Simulation summary

* copper gold nitride (Cu3AuN) in Pm-3m: DFT (r2SCAN) phonon-limited resistivity at 300 K 12.2 μΩ cm